Calculated properties

hexagonal FeAl₆Si₂ (101̄0) (P6̄2m, hexagonal), 17.3 Å thick by r²SCAN → density of states within about 0.2 eV of the Fermi level 0.260 states/eV per atom
tetragonal V₄N₃ (100) (I4/mmm, tetragonal), 10.1 Å thick by r²SCAN → density of states within about 0.2 eV of the Fermi level 0.663 states/eV per atom